DFT results

formula	space group	theory	volume [Å³/atom]
Li₂BiSbO₆	R3, #146	DFT-r2SCAN	11.9